Computed values

Crystal	Symmetry	Case	Method	Remark	Result
Cr$_4$OTe$_3$Cl$_4$	Pmm2	-	r2SCAN meta-GGA	-	DOS near E$_F$ (about ±0.4 eV) 0.324 states/eV per atom; electron spin polarization in an energy window around E$_F$ 73.55 %; largest local magnetic moment (spin contribution) 3.555 Bohr magnetons
CoNi$_3$Si$_4$	Pmc2$_1$	-	PBE+D2	-	DOS near E$_F$ (about ±0.4 eV) 0.308 states/eV per atom
ordered Si$_{1.5}$Ge$_{0.5}$C	P6$_3$mc	-	DFT-LDA	doubtful: the average over energy may be far from the value at the Fermi level itself, and can even change the other way	DOS near E$_F$ (about ±0.4 eV) 0.273 states/eV per atom
Ta$_4$NbMo$_3$C$_4$	Pm	-	r2SCAN meta-GGA	-	DOS near E$_F$ (about ±0.4 eV) 0.386 states/eV per atom
W$_3$CrO$_{12}$	Pmmm	-	DFT (PBEsol)	-	DOS near E$_F$ (about ±0.4 eV) 0.370 states/eV per atom
pyrite-type iron ditelluride	Pa$\bar{3}$	-	rev-vdW-DF2	-	DOS near E$_F$ (about ±0.4 eV) 0.346 states/eV per atom; relative energy vs. the Pnnm polymorph 36.45 meV per atom
ordered W$_{0.5}$Mo$_{0.5}$Al$_5$	P312	uniaxial [11$\bar{2}$0] strain of +2%, laterally clamped	DFT (PBE)	-	DOS near E$_F$ (about ±0.4 eV) 0.197 states/eV per atom
Ga$_4$Al$_4$N$_7$As	Pm	uniaxially strained by +0.8% along [100]	PBE+D3(BJ)	-	DOS near E$_F$ (about ±0.4 eV) 0.054 states/eV per atom
Ti3O5	C2/m	+1% biaxial strain in the (100) plane, other dimensions held	DFT (PBE)	-	DOS near E$_F$ (about ±0.4 eV) 0.422 states/eV per atom
hexagonal titanium molybdenum rhenium sulfide (TiMo₂ReS₈)	P-6m2, no. 187	-	DFT-LDA	-	DOS near E$_F$ (about ±0.4 eV) 0.314 states/eV per atom
Y$_5$Si$_3$C	P6$_3$/mcm	-	DFT-LDA	doubtful: the average over energy may be far from the value at the Fermi level itself, and can even change the other way	DOS near E$_F$ (about ±0.4 eV) 0.591 states/eV per atom
HfZr$_2$N$_3$	C2/m	C2/m atomic arrangement with 50% mixed pairs	DFT (PBE)	-	DOS near E$_F$ (about ±0.4 eV) 0.299 states/eV per atom